| Compound | Symmetry | Theory | Result |
|---|---|---|---|
| Bi2Cu3S5 | R-3m, #166 | r2SCAN | heat of formation -0.3 eV atom⁻¹ |
| Y2MnCo3 | C2/m, #12 | r2SCAN | net spin moment 1.1 μB/atom |